amorphous 2:3:1 indium-gallium-zinc oxide, Ga atom (with a share of the trapped electrons; neighbours O at 1.87, 1.89 and 1.91 Å; nearest metal In at 2.62 Å; 1.72 Å from the defect) at an O vacancy holding one H (charge -1; as H on metal; the missing O was bonded to 1 In and 2 Ga; nearest metals Ga at 1.7 Å, In at 1.8 Å, Ga at 2.1 Å, Ga at 3.0 Å and Ga at 3.5 Å) | DFT-r2SCAN (remark: a learned potential made the glass; the structure isn't a minimum in HSE06; metals trap two of the electrons, and in HSE06 such forms are almost never as stable as charge +1; includes a lasting rearrangement of the glass) | gain of s electrons in the atom's sphere (relative to the same atom without the defect): 0.09